DFT results

compound, space group, case, functional, specific surface energy [J/m2]
Ag1 Al1 Co2, P3m1, "(11-20) surface, 8.1 Å thin film", DFT (PBEsol), 1.52